First-principles data

crystal & space group & functional & remark & ΔE$_{mix}$ vs. Immm YFBr$_2$ and Immm LuFBr$_2$ [meV/atom] \\
\hline
Y2LuF3Br6 & C2/m & DFT-LDA & doubtful: it includes the strain energy of another functional's geometry & -0.008 \\